{"formula": "Ge2Si5C", "sg": "Cm", "case": "(010) surface, 9.2 Å film", "xc": "GGA-PBEsol", "electron affinity [eV]": 4.63}
{"formula": "SrPt2ZnGe (100) surface", "sg": "I-4m2", "case": "6.5 Å thick", "xc": "GGA-PBEsol", "work function [eV]": 3.94}
{"formula": "ScZrSnC", "sg": "P-6m2", "xc": "r²SCAN", "calculated band gap [eV]": 0.00}
{"formula": "Ti4GaS8", "sg": "F-43m", "case": "(001) surface, 9.8 Å film", "xc": "SevenNet-l3i5 (machine-learned potential)", "surface energy [J/m²]": 0.21}
{"formula": "ordered Mg0.2Zn0.8", "sg": "C2/m", "case": "In_Zn (site 1 of 2), substituted fraction x = 1/24", "xc": "LDA", "remark": "doubtful: it includes the strain energy of another functional's geometry", "substitution energy [eV]": 0.15}
{"formula": "In4N3P", "sg": "P3m1", "case": "neutral In vacancy (site 4 of 4), 32-atom cell", "xc": "v2-sregTM", "density of states within about 0.4 eV of the Fermi level [states/eV per atom]": 0.268}
{"formula": "ordered FeSi0.75Ge1.25", "sg": "C2", "xc": "r²SCAN", "formation energy [eV per atom]": 0.14}
{"formula": "Hg3Se2Te", "sg": "Cc", "xc": "Stillinger-Weber (force field)", "remark": "without LO-TO splitting", "highest zone-center phonon [cm⁻¹]": 211}